| compound | symmetry | system | theory | result | experiment |
|---|---|---|---|---|---|
| tetragonal VCu₂NaS₄ | P-42m | on the lattice of NaCu2VSe4 | PBEsol | calculated band gap 0.90 eV | - |
| monoclinic C₇H₃F₂N | P2₁/m | - | rVV10 | energy of formation -0.30 eV/atom | - |
| tetragonal AgCrZr₂ | P4/mmm | -2% biaxial strain in the (001) plane | r²SCAN | volume 18.4 Å³/atom | - |
| trigonal CV₂ | P-3m1 | - | r²SCAN | lattice constant a 2.877 Å; lattice constant c 4.502 Å; density 5.861 g/cm³; mean distance to the nearest neighbour 2.017 Å | a = 2.906, c = 4.597 Å (Mo2C type, pseudohexagonal), density 5.75 g/cm³ (Mo2C type, x-ray) |